First-principles data

1. TiTaGeSi3 (space group C2), (100) surface, 4.3 Å film: RPBE (remark: doubtful: it includes the strain energy of another functional's geometry) E_surf 1.39 J/m2
2. Cs2SnBr2I4 (space group Imm2), (110) surface, 6.6 Å film: HSE06@PBE CBM depth below vacuum 4.72 eV